Computed values

* 2H-carborundum (P63mc, hexagonal), Pd_Si: r²SCAN, against HSE06's band edges defect's donor level, below the conduction-band bottom 1.99 eV, defect's acceptor level, above the valence-band top 1.68 eV, defect's deepest level, from the nearer band edge 1.48 eV